Computed values

[MVS] BaSbBi in #65, at 4.5 gigapascals (remark: doubtful): density of electronic states g(E) within roughly 0.2 eV on either side of the Fermi level = 0.252 states/eV per atom
[PBEsol] VPt in P4/mmm, +1.5% biaxial strain in the (100) plane: density of electronic states g(E) within roughly 0.2 eV on either side of the Fermi level = 0.718 states/eV per atom, Fermi-surface average of vF = 4.492 10⁵ m/s, E_strained − E_unstrained = 11.47 meV atom⁻¹, average of the two in-plane principal stresses (tension taken as positive) = 8.880 GPa